DFT results

Q: What does r2SCAN give for a B_Si center in zinc-blende silicon carbide (global-minimum configuration found for each charge state) (remark: not checked against measurements)?
A: The diagonal component of the isotropic elastic dipole tensor, P11 = P22 = P33 (charge state -1, EF at VBM, positive for lattice expansion) is -8.7 eV.

Q: What does PBEsol give for Ta on Sc's site in L12 Al3Sc (Pm-3m) (remark: not checked against measurements)?
A: The isotropic elastic dipole (positive for lattice expansion) is -3.9 eV.

Task: estimate the PBEsol result for a Ca_i center in diamond cubic silicon (at the global minimum of its migration energy profile) (remark: the same calculation in r2SCAN missed its lab check).
Answer: diagonal component of the isotropic elastic dipole tensor, P11 = P22 = P33 (charge state +2, EF at VBM, positive for lattice expansion) 13.6 eV

Q: What does RPBE give for the (V_Mo–Mn_Mo) defect complex in molybdenum (Mo) (Im-3m) (at the global minimum of its migration energy profile) (remark: a rival form or path lies close; a doubtful electronic state; the same calculation in PBEsol missed its lab check)?
A: The isotropic elastic dipole (positive for lattice expansion) is -12.5 eV.

Q: What does PBEsol give for an O_i center in face-centered cubic elemental silver (at the global minimum of its migration energy profile) (remark: this method missed its lab check)?
A: The isotropic elastic dipole (positive for lattice expansion) is 9.5 eV.

Q: What does PBEsol give for a Ru_Au center in face-centered cubic gold (remark: this method missed its lab check)?
A: The isotropic elastic dipole (positive for lattice expansion) is -3.8 eV.

Task: estimate the PBEsol result for Ir on Ti's site in rock-salt TiN (Fm-3m) (remark: not checked against measurements).
Answer: isotropic elastic dipole (positive for lattice expansion) 3.8 eV

Q: What does r2SCAN give for a V_W center in bcc tungsten (remark: the same calculation in PBEsol missed its lab check)?
A: The isotropic elastic dipole (positive for lattice expansion) is -11.5 eV.

Q: What does r2SCAN give for a Ru_C center in carbon (C) (Fd-3m) (global-minimum configuration found for each charge state)?
A: The isotropic elastic dipole in charge state 0 (positive for lattice expansion) is 34.9 eV.

Q: What does r2SCAN give for a C_i center in fcc copper (at the global minimum of its migration energy profile) (remark: the same calculation in PBEsol missed its lab check)?
A: The isotropic elastic dipole (positive for lattice expansion) is 9.5 eV.

Task: estimate the RPBE result for Ag on Ti's site in rock-salt TiC (Fm-3m) (remark: not checked against measurements).
Answer: isotropic elastic dipole (positive for lattice expansion) 5.6 eV

Task: estimate the r2SCAN result for a Sn_Rh center in metallic rhodium (Rh) (Fm-3m) (remark: the same calculation in PBEsol missed its lab check).
Answer: isotropic elastic dipole (positive for lattice expansion) 9.6 eV

Q: What does PBEsol give for Mg on Al's site in Al (Fm-3m) (remark: this method missed its lab check)?
A: The isotropic elastic dipole (positive for lattice expansion) is 2.5 eV.

Q: What does PBEsol give for Ag on Co's site in fluorite-type CoSi2 (Fm-3m) (remark: not checked against measurements)?
A: The isotropic elastic dipole (positive for lattice expansion) is 13.8 eV.

Q: What does r2SCAN give for a Sb_Al center in B2 nickel monoaluminide (remark: not checked against measurements)?
A: The isotropic elastic dipole (positive for lattice expansion) is 8.6 eV.

Q: What does r2SCAN give for Cd on Ta's site in rock-salt TaC (Fm-3m) (remark: not checked against measurements)?
A: The isotropic elastic dipole (positive for lattice expansion) is 9.4 eV.

Task: estimate the HSE06 result for a Li_Ga center in cubic gallium(III) arsenide (global-minimum configuration found for each charge state).
Answer: diagonal component of the isotropic elastic dipole tensor, P11 = P22 = P33 (charge state -2, EF at VBM, positive for lattice expansion) -0.1 eV

Task: estimate the RPBE result for an In_Nb center in bcc niobium metal (remark: the same calculation in PBEsol missed its lab check).
Answer: isotropic elastic dipole (positive for lattice expansion) 3.6 eV

Task: estimate the PBEsol result for a Cr_i center in alpha-germanium (at the global minimum of its migration energy profile) (remark: the same calculation in r2SCAN missed its lab check).
Answer: diagonal component of the isotropic elastic dipole tensor, P11 = P22 = P33 (charge state +1, EF at VBM, positive for lattice expansion) 4.8 eV

Task: estimate the HSE06 result for a F_i center in cubic boron arsenide (at the global minimum of its migration energy profile) (remark: a rival form or path lies close; not checked against measurements).
Answer: diagonal component of the isotropic elastic dipole tensor, P11 = P22 = P33 (charge state -1, EF at VBM, positive for lattice expansion) 9.4 eV

Task: estimate the DD-r2SCAN result for interstitial Fe in zinc-blende SiGe (F-43m) (an ordered alloy, in its lowest form at each charge) (remark: not checked against measurements).
Answer: isotropic elastic dipole in charge state 0 (positive for lattice expansion) 1.3 eV

Q: What does PBEsol give for Ga on Ni's site in Ni (Fm-3m) (remark: the same calculation in RPBE missed its lab check)?
A: The isotropic elastic dipole (positive for lattice expansion) is 3.2 eV.

Q: What does r2SCAN give for a Ge_Zr center in rock-salt zirconium mononitride (remark: not checked against measurements)?
A: The isotropic elastic dipole (positive for lattice expansion) is 2.4 eV.

Task: estimate the r2SCAN result for a P_S center in cubic zinc(II) sulfide (global-minimum configuration found for each charge state) (remark: not checked against measurements).
Answer: diagonal component of the isotropic elastic dipole tensor, P11 = P22 = P33 (charge state -1, EF at VBM, positive for lattice expansion) 0.8 eV

Q: What does PBEsol give for P on Co's site in hcp Co (P63/mmc) (remark: the same calculation in RPBE missed its lab check)?
A: The isotropic elastic dipole (positive for lattice expansion) is -2.2 eV.

Task: estimate the RPBE result for Ge on Si's site in NiSi2 (Fm-3m) (remark: not checked against measurements).
Answer: isotropic elastic dipole (positive for lattice expansion) 3.4 eV

Task: estimate the r2SCAN result for a C_P center in ZB indium(III) phosphide (global-minimum configuration found for each charge state).
Answer: diagonal component of the isotropic elastic dipole tensor, P11 = P22 = P33 (charge state -1, EF at VBM, positive for lattice expansion) -9.5 eV

Q: What does RPBE give for an Al_Ta center in tantalum metal (Ta) (Im-3m) (remark: the same calculation in PBEsol missed its lab check)?
A: The isotropic elastic dipole (positive for lattice expansion) is -2.4 eV.

Q: What does HSE06 give for the (H_i–H_i) defect complex in zinc-blende gallium antimonide (F-43m) (global-minimum configuration found for each charge state) (remark: not checked against measurements)?
A: The isotropic elastic dipole in charge state 0 (positive for lattice expansion) is 2.2 eV.

Q: What does r2SCAN give for a C_i center in fcc iridium (at the global minimum of its migration energy profile) (remark: the same calculation in PBEsol missed its lab check)?
A: The isotropic elastic dipole (positive for lattice expansion) is 19.2 eV.

Q: What does r2SCAN give for a V_P center in zinc-blende gallium(III) phosphide (F-43m) (global-minimum configuration found for each charge state) (remark: not checked against measurements)?
A: The diagonal component of the isotropic elastic dipole tensor, P11 = P22 = P33 (charge state +1, EF at VBM, positive for lattice expansion) is -3.6 eV.